Computed values

| Compound | Space group | System | Method | Result |
|---|---|---|---|---|
| MgCd4O5 | I4/m | (001) surface, 6.9 Å film | r2SCAN | EA 4.14 eV |
| ScNi2Al2 | P4/nmm | - | PBEsol | DOS near EF (about ±0.2 eV) 0.640 states/eV per atom; single-crystal elastic constant C11 109.3 GPa; single-crystal elastic constant C12 140.4 GPa; single-crystal elastic constant C13 109.8 GPa; single-crystal elastic constant C33 164.1 GPa; single-crystal elastic constant C44 45.35 GPa |